Computed values

zinc-blende InAs (F-43m), V on In's site, neutral, 2 unpaired electrons / r²SCAN (remark: the host's gap nearly or wholly closes in this functional) / V–As stretching force constant for the 4 nearest As neighbors 5.7 eV/Å²